Calculations on the short-circuited RuO2(100)/Pca2_1-Hf0.5Zr0.5O2(001)/RuO2(100) heterostructure with each electrode terminated by its O plane (8 cation planes thick, ordered alloy, rutile RuO2 strained to fit the film, abrupt single-domain model, polarization counted from cubic fluorite, with 1 O removed for each outermost cation at its top interface, polarized away from the top interface, planes counted from the interface that the polarization points away from) with r2SCAN+rVV10 (remark: not checked against measurements; an electrode reconstructed) yield an average cation Bader charge in cation layer 7 of 2.66 e and an average cation Bader charge in cation layer 8 of 2.61 e. Calculations on the short-circuited RhAl(001)/wz-Zn0.67Mg0.33O(0001)/RhAl(001) heterostructure with each electrode terminated by its Al plane (8 cation planes thick, ordered alloy with zigzag chains of the rarer cation, CsCl-type RhAl strained to fit the film, single domain, planes counted from the interface that the polarization points away from) with r2SCAN+rVV10 (remark: not checked against measurements; the electrode is strained by up to 5.8%; an interface reacted) yield an average cation Bader charge in cation layer 7 of 1.29 e and an average cation Bader charge in cation layer 8 of 0.86 e. Calculations on a shorted wurtzite-Al0.67Sc0.33N (0001) capacitor with W(110) as the lower and Al(111) as the upper electrode (8 cation planes thick, ordered alloy with zigzag chains of the rarer cation, bcc W and fcc Al strained to fit the film, abrupt single-domain model, polarized away from the top interface, planes counted from the interface that the polarization points away from) with r2SCAN+rVV10 (remark: not checked against measurements; an electrode reconstructed) yield an average cation Bader charge in cation layer 7 of 2.22 e and an average cation Bader charge in cation layer 8 of 2.08 e. With r2SCAN+rVV10, we obtain for a wurtzite Al0.86B0.14N(0001) capacitor with short-circuited Rh(111) electrodes (8 cation planes thick, ordered alloy with zigzag chains of the rarer cation, fcc Rh strained to fit the film, abrupt single-domain model, planes counted from the interface that the polarization points away from) (remark: not checked against measurements) an average cation Bader charge in cation layer 7 of 2.36 e and an average cation Bader charge in cation layer 8 of 2.28 e.